crystal & symmetry & method & remark & result \\
\hline
Ni2AgAl3 & P4/mmm & PBEsol & without LO-TO splitting & highest optical phonon frequency at Γ 356 cm^-1 \\
Zr7TaCo2Ni2 & Cmm2 & MACE-MPA-0 (machine-learned potential) & - & K_0 132 GPa \\